Task: estimate the HISS+SOC result for a two-dimensional structure of S6 Sn2 Zr1 (space group P-31m) (2L).
Answer: electron affinity 5.68 eV